Computed values

Within r²SCAN+rVV10, Cu2Mn3Te4 (space group I-42m, no. 121) is found to have a modulus of rigidity of 20 GPa and a Young's modulus of elasticity of 53 GPa. wulfenite (PbMoO4) (space group I4_1/a, no. 88) was studied in r²SCAN, where its modulus of rigidity equals 26 GPa and its Young's modulus of elasticity equals 70 GPa. In experiments on PbMoO4 (I41/a), the shear modulus is 24.45 GPa (298 K, Hill average from single-crystal elastic constants, ultrasonic pulse) and the Young's modulus is 66 GPa. FeSe (space group P4/nmm, no. 129) was studied in r²SCAN, where its modulus of rigidity equals 14 GPa and its Young's modulus of elasticity equals 34 GPa. Within r²SCAN, TiWB2 (space group I41md) is found to have a modulus of rigidity of 234 GPa and a Young's modulus of elasticity of 556 GPa. Mn9Cu3Ga4 (space group P4/mmm) was studied in r²SCAN, where its modulus of rigidity equals 45 GPa and its Young's modulus of elasticity equals 118 GPa. Within r²SCAN+rVV10, Ba2Ag2PbBi2Mg2Te6 (space group R-3m, no. 166) is found to have a modulus of rigidity of 14 GPa and a Young's modulus of elasticity of 36 GPa. AgCuF3 (space group P-1, no. 2) was studied in r²SCAN+U, where its modulus of rigidity equals 19 GPa and its Young's modulus of elasticity equals 53 GPa. Within r²SCAN, Ti4V4N7 (space group I4/mmm, no. 139) is found to have a modulus of rigidity of 172 GPa and a Young's modulus of elasticity of 418 GPa. Within r²SCAN+U, Mn3Fe9O16 (space group P-4m2) is found to have a modulus of rigidity of 64 GPa and a Young's modulus of elasticity of 171 GPa. Cu2ThO4 (space group I41/a) was studied in r²SCAN+U, where its modulus of rigidity equals 63 GPa and its Young's modulus of elasticity equals 169 GPa. Co3NiIr5Pt (space group Pm, no. 6) was studied in r²SCAN, where its modulus of rigidity equals 147 GPa and its Young's modulus of elasticity equals 377 GPa. Ba3PbSe4 (space group Pm-3m, no. 221) was studied in r²SCAN+rVV10, where its modulus of rigidity equals 23 GPa and its Young's modulus of elasticity equals 59 GPa. RbLiCu2Cl4 (space group I222, no. 23) was studied in r²SCAN+rVV10, where its modulus of rigidity equals 8 GPa and its Young's modulus of elasticity equals 20 GPa. Li2CuVO4 (space group Pc) was studied in r²SCAN+U, where its modulus of rigidity equals 32 GPa and its Young's modulus of elasticity equals 85 GPa. Within r²SCAN, CsMgBe3F9 (space group P-6c2, no. 188) is found to have a modulus of rigidity of 28 GPa and a Young's modulus of elasticity of 71 GPa. Ag7Mg7Fe3AlO3F27 (space group P3, no. 143) was studied in r²SCAN+U, where its modulus of rigidity equals 37 GPa and its Young's modulus of elasticity equals 98 GPa.